Calculated properties

crystal & system & functional & remark & peak interlayer shear stress τ_max [MPa] \\
\hline
a bilayer of α-In2Se3-type Ga2Se3 (fourfold side down) on α-In2Se3-type Ga2Se3 (fourfold side up) sliding from AcBbA BcCaB to AcBbA CaAbC stacking & sites lettered from the bottom, anions in capitals & r2SCAN+rVV10 & not checked against measurements; the shear stress is rough & 292 \\